We ran DFT (r2SCAN) on the (332) boundary between β-Sn grains tilted symmetrically about [1-10] (remark: r2SCAN puts another bulk phase lower) and found that its minimum Sn-Sn separation is 2.92 Å.

When B on Ti's site in anatase TiO2 (space group I41/amd) is calculated with DFT (r2SCAN), the number of unpaired electrons in the +3 charge state is 0.0, the number of unpaired electrons in the +2 charge state is 1, the number of unpaired electrons in the +1 charge state is 0.0 and the number of unpaired electrons in the -1 charge state is 0.0.

We ran scalar-relativistic LDA on an isolated neutral Mo–Cd atom pair (lowest electronic state found, relative to the separate atoms) (remark: not checked against measurements) and found that its interatomic potential at 0.8 Å is 569.9 eV, its interatomic potential at 0.9 Å is 343.4 eV, its interatomic potential at 1 Å is 214.7 eV, its interatomic potential at 1.1 Å is 138.5 eV, its interatomic potential at 1.2 Å is 91.26 eV and its interatomic potential at 1.3 Å is 61.09 eV.

We ran hybrid DFT (HSE06) on S-for-Se substitution in suspended single-layer penta-PdSe2 (remark: the carrier is lower when delocalised; such values missed their lab check) and found that its (0/-) level relative to the valence band maximum is 2.76 eV, its (0/-) level's depth below the conduction band minimum is -0.55 eV and its (0/-1) charge transition level relative to the vacuum level is -3.21 eV.

We ran RPBE//rev-vdW-DF2 on the loss of one H atom from adsorbed CH3C(C)CH3 to the Ru(0001) surface, leaving CH3C(C)CH2* and H* (remark: not checked against measurements) and found that its reaction energy relative to isolated adsorbed species, without coadsorbate interactions is -0.04 eV.

When the gas-phase reaction AlMe2(OiPr) + NH3 → AlMe2(NH2) + iPrOH is calculated with r²SCAN-D4//PBE0-D3(BJ) (remark: not checked against measurements; the saddle lies below the separated products; the reactants first form a complex; the barrier from the reactants' complex may be much higher), the one-step barrier height in enthalpy at 298 K with respect to the free reactants is -37.1 kJ mol⁻¹.

When the gas-phase reaction GaCl2(OPh) → GaCl2 + OPh is calculated with PBE0-D3(BJ) (remark: not checked against measurements), the bond dissociation enthalpy (BDE) at 298 K is 270.8 kJ mol⁻¹ and the entropy of reaction, ΔS_rxn (T = 298 K, P = 1 bar) is 175 J/(mol K).

We ran rev-vdW-DF2//r²SCAN+rVV10 on the reaction Y* + 3 F* + 2 HCl(g) → Y vacancy + YFCl2(g) + 2 HF(g) at a top Y atom (originally bonded to 3 O and 3 F) on F-terminated bixbyite Y2O3(111) (3.1 F nm⁻²) (1.94 nm² cell) (remark: r2SCAN+rVV10 missed its lab check on which materials etch) and found that its ΔE_overall per atom removed is 8.03 eV.

We ran PBE0-D3(BJ) on the gas-phase reaction Cd(NMe2)2 → CdH(NMe2) + MeN=CH2 (remark: not checked against measurements) and found that its reaction enthalpy at 298 K is 68.9 kJ mol⁻¹ and its entropy of reaction, ΔS_rxn (T = 298 K, P = 1 bar) is 163 J/(mol K).

When Rh(111) with adsorbed BH2OC(CF3)(CHC(CF3)(O)) is calculated with detailed balance with unit sticking on rev-vdW-DF2 (remark: this method missed its lab check on binding energies; a bond is so stretched that an adsorbate may be little more than its pieces; some starts fell apart, so it may be short-lived), the desorption rate constant at 200 °C, log10(k/s⁻¹) is -8.0, the desorption rate constant at 300 °C, log10(k/s⁻¹) is -3.3 and the desorption rate constant at 400 °C, log10(k/s⁻¹) is -0.1.

When the vacancy–Al complex (v_O–Al_Si) in low quartz (SiO2) (charge +1, atom: O with 1 Si at 1.61 Å and 1 Al at 1.68 Å, 1.7 Å from the defect) is calculated with r²SCAN ΔSCF (remark: such values missed their lab check; an unsure alignment), the O 1s core-level binding energy shift from the defect-free crystal is -0.02 eV and the initial-state component of the oxygen 1s XPS chemical shift, referenced to the defect-free host is 0.07 eV.

We ran PBE0-D3(BJ)//ωB97X-D3(BJ) on the formation of the GeH(NH2)⁺/NH2⁻ ion pair in electron collisions with free GeH(NH2)2 molecules (remark: not checked against measurements) and found that its thermodynamic threshold (T = 0 K) is 9.98 eV.